When hole carriers in ZnTe in P6₄22 is calculated with HSE06 + spin-orbit coupling, the peak relaxation-time-normalized power factor at room temperature is 6.0 ×10¹⁰ W/(m K² s), the peak relaxation-time-normalized power factor at 600 K is 15 ×10¹⁰ W/(m K² s) and the peak relaxation-time-normalized power factor at 900 K is 25 ×10¹⁰ W/(m K² s).

We ran r2SCAN + spin-orbit coupling on La₂GeI₂ in P3̄m1 (remark: The undoped crystal's own electrons and holes change the coefficient by 10 μV/K or more up to 10¹⁹ per cm³ at 600 K and up to 10²⁰ at 900 K, and the second set's often at heavier doping and lower temperature too. Those values, of which some even have their sign reversed, hang on the gap, and on giving electrons and holes the same relaxation time. r2SCAN usually makes a gap too narrow. HSE06 gives these bands a gap of 0.55 eV) and found that its Sa (undoped, 300 K) is -461 uV/K, its Sa (undoped, 600 K) is -262 uV/K, its Sa (undoped, 900 K) is -207 uV/K, its thermoelectric power of the undoped crystal parallel to the c axis at room temperature is -842 uV/K, its thermoelectric power of the undoped crystal parallel to the c axis at 600 K is -470 uV/K and its thermoelectric power of the undoped crystal parallel to the c axis at 900 K is -325 uV/K.